Computed values

beta-Si<sub>3</sub>N<sub>4</sub>, phosphorus-for-nitrogen substitution, on N bonded to 3 Si at 1.74 Å on average, magnetization 1 μB per cell at charge +1 and 0 μB per cell at charge 0, not the lowest-energy form at charge +1 by HISS (remark: one charge is never the lowest (negative U); such values missed their lab check) => relaxation energy (charge +1, from the geometry of charge 0) 1.15 eV, relaxation energy (charge 0, from the geometry of charge +1) 1.07 eV
wurtzite GaN [P6<sub>3</sub>mc, #186], manganese-for-gallium substitution complexed with a gallium vacancy, total spin moment of 3 μB in the -2 charge state and 4 μB in the -3 charge state by HSE06 hybrid DFT (remark: such values missed their lab check) => relaxation energy (charge -2, from the geometry of charge -3) 0.61 eV, Huang Rhys factor (charge -2, from the geometry of charge -3) 12, effective phonon energy (charge -2, along the -2/-3 configuration coordinate) 44 meV, relaxation energy (charge -3, from the geometry of charge -2) 0.71 eV, Huang Rhys factor (charge -3, from the geometry of charge -2) 15, effective phonon energy (charge -3, along the -2/-3 configuration coordinate) 43 meV
diamond-cubic Ge, substitutional gallium complexed with a vacancy, total spin moment of 1 μB in the -2 charge state and 0 μB in the -3 charge state by HISS (remark: such values missed their lab check) => relaxation energy (charge -2, from the geometry of charge -3) 0.10 eV, Huang Rhys factor (charge -2, from the geometry of charge -3) 8.7, effective phonon energy (charge -2, along the -2/-3 configuration coordinate) 12 meV, relaxation energy (charge -3, from the geometry of charge -2) 0.19 eV, Huang Rhys factor (charge -3, from the geometry of charge -2) 14, effective phonon energy (charge -3, along the -2/-3 configuration coordinate) 13 meV
diamond cubic Si [Fd-3m], Te on Si's site, net spin 1 μB at charge +1 and 0 μB at charge 0 by r2SCAN meta-GGA (remark: such values missed their lab check) => relaxation energy (charge +1, from the geometry of charge 0) 0.01 eV, Huang Rhys factor (charge +1, from the geometry of charge 0) 0.34, effective phonon energy (charge +1, along the +1/0 configuration coordinate) 36 meV, relaxation energy (charge 0, from the geometry of charge +1) 0.01 eV, Huang Rhys factor (charge 0, from the geometry of charge +1) 0.33, effective phonon energy (charge 0, along the +1/0 configuration coordinate) 35 meV
β-Ga<sub>2</sub>O<sub>3</sub> [C2/m, #12], oxygen vacancy complexed with an oxygen vacancy, at O sites with 3 Ga neighbors (average 1.91 Å) and 3 Ga neighbors (average 1.87 Å), spin moment 0 μB in the +2 charge state and 1 μB in the +1 charge state by HISS (remark: one charge is never the lowest (negative U); from an extrapolated curve; such values missed their lab check) => relaxation energy (charge +1, from the geometry of charge +2) 1.32 eV, Huang Rhys factor (charge +1, from the geometry of charge +2) 54
hexagonal La<sub>2</sub>O<sub>3</sub> [P-3m1, #164], manganese-for-lanthanum substitution, total spin moment of 2 μB in the +2 charge state and 3 μB in the +1 charge state by HSE06 hybrid DFT (remark: one charge is never the lowest (negative U); such values missed their lab check) => relaxation energy (charge +2, from the geometry of charge +1) 1.43 eV, Huang Rhys factor (charge +2, from the geometry of charge +1) 40, effective phonon energy (charge +2, along the +2/+1 configuration coordinate) 32 meV, relaxation energy (charge +1, from the geometry of charge +2) 1.58 eV, Huang Rhys factor (charge +1, from the geometry of charge +2) 45, effective phonon energy (charge +1, along the +2/+1 configuration coordinate) 32 meV
monoclinic indium gallium zinc oxide (InGaZnO<sub>4</sub>) [P2/m, #10], iridium-for-gallium substitution, cation-ordered structure, total magnetic moment 0 μB for q = +2 and 1 μB for q = +1 by r2SCAN meta-GGA (remark: a lower electronic state was found; such values missed their lab check) => relaxation energy (charge +2, from the geometry of charge +1) 0.92 eV, Huang Rhys factor (charge +2, from the geometry of charge +1) 28, effective phonon energy (charge +2, along the +2/+1 configuration coordinate) 27 meV, relaxation energy (charge +1, from the geometry of charge +2) 1.07 eV, Huang Rhys factor (charge +1, from the geometry of charge +2) 31, effective phonon energy (charge +1, along the +2/+1 configuration coordinate) 29 meV
4H-SiC, sulfur-for-silicon substitution, Si(k) site, total magnetization 0 μ_B (q = +2) and 1 μ_B (q = +1) by HSE06 hybrid DFT (remark: the same atoms are lower as another defect; such values missed their lab check) => relaxation energy (charge +2, from the geometry of charge +1) 1.29 eV, Huang Rhys factor (charge +2, from the geometry of charge +1) 17, effective phonon energy (charge +2, along the +2/+1 configuration coordinate) 73 meV, effective phonon energy (charge +1, along the +2/+1 configuration coordinate) 46 meV, emission width at 0 K (hole capture at charge +1) 0.51 eV
quartz (SiO<sub>2</sub>) [P3<sub>2</sub>21, #154], copper in an interstitial position, μ<sub>tot</sub>(q = 0) = 1 μB, μ<sub>tot</sub>(q = -1) = 0 μB, q = -1 in a metastable atomic configuration by DD-r2SCAN (remark: one charge is never the lowest (negative U); such values missed their lab check) => relaxation energy (charge 0, from the geometry of charge -1) 1.61 eV, Huang Rhys factor (charge 0, from the geometry of charge -1) 41, effective phonon energy (charge 0, along the 0/-1 configuration coordinate) 33 meV, relaxation energy (charge -1, from the geometry of charge 0) 1.71 eV, Huang Rhys factor (charge -1, from the geometry of charge 0) 40, effective phonon energy (charge -1, along the 0/-1 configuration coordinate) 37 meV
monoclinic HfO2 [P21/c], vacancy of O, on the O site with 4 Hf neighbours at a mean 2.20 Å, net spin 0 μB at charge 0 and 1 μB at charge -1 by r2SCAN meta-GGA (remark: such values missed their lab check) => relaxation energy (charge 0, from the geometry of charge -1) 0.72 eV, Huang Rhys factor (charge 0, from the geometry of charge -1) 19, effective phonon energy (charge 0, along the 0/-1 configuration coordinate) 28 meV, effective phonon energy (charge -1, along the 0/-1 configuration coordinate) 26 meV
monoclinic ordered Hf<sub>0.5</sub>Zr<sub>0.5</sub>O<sub>2</sub> [Pc, #7], gallium-for-hafnium substitution, μ<sub>tot</sub>(q = +1) = 2 μB, μ<sub>tot</sub>(q = 0) = 1 μB, q = +1 in a metastable atomic configuration by DD-r2SCAN (remark: the same atoms are lower as another defect; from an extrapolated curve; such values missed their lab check) => relaxation energy (charge +1, from the geometry of charge 0) 1.12 eV, Huang Rhys factor (charge +1, from the geometry of charge 0) 35
monoclinic ZrO2 [P21/c], Si on Zr's site, net spin 0 μB at charge 0 and 1 μB at charge -1, in a metastable form at charge 0 by HISS (remark: such values missed their lab check) => relaxation energy (charge 0, from the geometry of charge -1) 2.11 eV, Huang Rhys factor (charge 0, from the geometry of charge -1) 43, effective phonon energy (charge 0, along the 0/-1 configuration coordinate) 46 meV, effective phonon energy (charge -1, along the 0/-1 configuration coordinate) 27 meV
α-Al<sub>2</sub>O<sub>3</sub>, antimony-for-aluminum substitution, total spin moment of 1 μB in the +1 charge state and 0 μB in the 0 charge state by r2SCAN meta-GGA (remark: one charge is never the lowest (negative U); such values missed their lab check) => relaxation energy (charge +1, from the geometry of charge 0) 1.37 eV, Huang Rhys factor (charge +1, from the geometry of charge 0) 25, effective phonon energy (charge +1, along the +1/0 configuration coordinate) 46 meV, relaxation energy (charge 0, from the geometry of charge +1) 1.50 eV, Huang Rhys factor (charge 0, from the geometry of charge +1) 27, effective phonon energy (charge 0, along the +1/0 configuration coordinate) 47 meV
diamond (C), substitutional molybdenum, total spin moment of 2 μB in the 0 charge state and 1 μB in the -1 charge state by DD-r2SCAN (remark: such values missed their lab check) => relaxation energy (charge 0, from the geometry of charge -1) 0.03 eV, Huang Rhys factor (charge 0, from the geometry of charge -1) 0.33, effective phonon energy (charge 0, along the 0/-1 configuration coordinate) 85 meV, relaxation energy (charge -1, from the geometry of charge 0) 0.03 eV, Huang Rhys factor (charge -1, from the geometry of charge 0) 0.33, effective phonon energy (charge -1, along the 0/-1 configuration coordinate) 85 meV
wurtzite AlN, germanium-for-aluminum substitution, total spin moment of 0 μB in the +1 charge state and 1 μB in the 0 charge state by r2SCAN meta-GGA (remark: one charge is never the lowest (negative U); from an extrapolated curve; such values missed their lab check) => relaxation energy (charge 0, from the geometry of charge +1) 1.16 eV, Huang Rhys factor (charge 0, from the geometry of charge +1) 24
zincblende Si<sub>0.5</sub>Ge<sub>0.5</sub>, interstitial silicon, alloy with ordered site occupancy, spin-only moment 1 μ_B at charge state +1, 0 μ_B at charge state 0 by r2SCAN meta-GGA (remark: one charge is never the lowest (negative U); one charge would lose its carrier to a band; such values missed their lab check) => relaxation energy (charge 0, from the geometry of charge +1) 0.39 eV
bixbyite In<sub>2</sub>O<sub>3</sub> [Ia-3, #206], indium vacancy, indium site having 6 oxygen neighbours, mean distance 2.19 Å, excess of spin-up over spin-down worth 1 μB at charge 0 and 0 μB at charge -1 by DD-r2SCAN (remark: one charge is never the lowest (negative U); such values missed their lab check) => relaxation energy (charge 0, from the geometry of charge -1) 1.50 eV, Huang Rhys factor (charge 0, from the geometry of charge -1) 43, effective phonon energy (charge 0, along the 0/-1 configuration coordinate) 32 meV, relaxation energy (charge -1, from the geometry of charge 0) 1.55 eV, Huang Rhys factor (charge -1, from the geometry of charge 0) 46, effective phonon energy (charge -1, along the 0/-1 configuration coordinate) 31 meV
rocksalt MgO, phosphorus-for-oxygen substitution, total spin moment of 1 μB in the +4 charge state and 0 μB in the +3 charge state by HSE06 hybrid DFT (remark: it has rearranged away from the named sites; one charge is never the lowest (negative U); an unsure charge correction; such values missed their lab check) => relaxation energy (charge +4, from the geometry of charge +3) 1.22 eV, Huang Rhys factor (charge +4, from the geometry of charge +3) 19, effective phonon energy (charge +4, along the +4/+3 configuration coordinate) 58 meV, relaxation energy (charge +3, from the geometry of charge +4) 1.30 eV, Huang Rhys factor (charge +3, from the geometry of charge +4) 20, effective phonon energy (charge +3, along the +4/+3 configuration coordinate) 59 meV